{"formula": "amorphous InGaZnO4 with a low mass density of 4.75 g cm⁻³", "case": "O atom (bonded to 1 In and 3 Zn at 1.96 to 2.15 Å), melt-quench model no. 6, without defects", "xc": "LAK on r2SCAN geometries", "remark": "such values missed their lab check; a learned potential made the glass", "¹⁷O quadrupolar coupling constant C_Q [MHz]": -1.62}